Calculated properties

r²SCAN predicts that the (110) surface of Mg3La4Ge (P4/mmm) (8.3 Å film) has a work function Φ of 3.23 eV.
HSE gives a (001)-oriented surface of Ti3SiC (Pnma) (17.6 Å thick) a work function Φ of 4.08 eV.